DFT results

- ZnSnS2 (space group P-6m2, hexagonal): rev-vdW-DF2 mean atomic volume 27 A^3/atom
- HfSn2SiO8 (space group Cmm2), -2.25% uniaxial strain along [010], other dimensions held: SevenNet-l3i5+D3(BJ) (machine-learned potential) strain-induced change in total energy 8.952 meV atom⁻¹, applied uniaxial stress (σ > 0 for tension) -11.73 GPa
- MnCoB2 (space group Pmn21, orthorhombic), +1% [100] uniaxial strain: PET-OMat-S (machine-learned potential) strain-induced change in total energy 0.823 meV atom⁻¹, applied uniaxial stress (σ > 0 for tension) 3.302 GPa
- Fe2Co3Cu3 (space group P4mm, tetragonal), (001) in-plane biaxial strain of +2.4%: LDA net magnetization 1.2 Bohr magnetons per atom